Simulation summary

Formula & Space group & System & Method & Remark & Result \\
\hline
orthorhombic BaH$_{2}$ & - & (010) face, 6.2 Å thick film & PBEsol & - & calculated bandgap energy 2.61 eV \\
HfZrC2 & R-3m & neutral Hf vacancy, 28-atom cell, from the pure elements & PBE & doubtful: it includes the strain energy of another functional's geometry & formation energy E$_{f}$ 9.30 eV \\
TiCo$_{2}$Al$_{2}$ & I4mm, tetragonal & - & revPBE & doubtful: it includes the strain energy of another functional's geometry & formation energy from the elements -0.45 eV atom⁻¹ \\
cubic NiP2 & Pa-3 & (001) surface, 5.4 Å film & r2SCAN & doubtful: it includes the strain energy of another functional's geometry & E$_{surf}$ 1.06 J/m² \\